Simulation summary

Si8C5Ge3 in Cm, #8, +2.4% uniaxial strain along [001], other dimensions held / r2SCAN (remark: doubtful) / strain energy 6.586 meV/atom
W3MoS8 in P-6m2, -1.5% biaxial strain in the (0001) plane / PBE+D3(BJ) / strain energy 7.492 meV/atom / average in-plane stress (tensile positive) -4.718 GPa
NaAgO in F-43m, #216, +2% biaxial strain in the (001) plane / PBE / strain energy 4.704 meV/atom / average in-plane stress (tensile positive) 2.456 GPa
Al3BSb4 in P-43m, #215, -2% uniaxial strain along [001] / PBE / strain energy 2.037 meV/atom / uniaxial stress σ (positive in tension) -1.197 GPa